Calculated properties

Within SevenNet-l3i5 (machine-learned potential), CePbAl2O6 (R32) (-3.6% biaxial strain in the (0001) plane) is found to have a strain energy per atom of 37.45 meV per atom and a mean in-plane normal stress in the tension-positive convention of -15.65 GPa.

Within PET-OMat-S (machine-learned potential), HfN (No. 194) (+1% (0001) biaxial strain, out-of-plane dimension fixed) is found to have a strain energy per atom of 4.293 meV per atom and a mean in-plane normal stress in the tension-positive convention of 5.758 GPa.